First-principles data

Formula	Space group	System	Theory	Remark	Result
CaICl	C2/m	-	r2SCAN+rVV10	-	energy of mixing from CaI2 and CaCl2 in the R-3m structure 8.717 meV/atom
MnFe	P4/mmm	-	MEAM (force field)	-	volume 12 Å³ per atom
Cs2NaInBr3Cl3	Fmm2	-	r2SCAN+D3(BJ)	-	volume 31 Å³ per atom
Ti2PdAu	Fm-3m	in the unit cell of Sc2PdAu	PBEsol	-	density of states within about 0.2 eV of the Fermi level 1.713 states/eV per atom; mean Fermi velocity 2.405 10⁵ m/s; spin polarisation near the Fermi level 29.46 %; largest spin moment on one atom 0.541 μB
Ge7Si3	R3m	+2.4% isotropic strain within the (11-20) plane	MACE-MPA-0 (machine-learned potential)	-	volume 23 Å³ per atom
Zn2Cd3SSe4	Imm2	+1.5% isotropic strain within the (001) plane	PBEsol	without LO-TO splitting	highest zone-center phonon 281 cm⁻¹
Mg3CdS3Se	Cm	-	PET-MAD-S 1.6 (machine-learned potential)	-	volume 24 Å³ per atom
zinc telluride (ZnTe)	F-43m	+1.6% [111] uniaxial strain, lateral dimensions fixed	PET-MAD-S 1.6 (machine-learned potential)	-	energy relative to the unstrained cell 2.101 meV/atom; uniaxial stress, positive in tension 1.423 GPa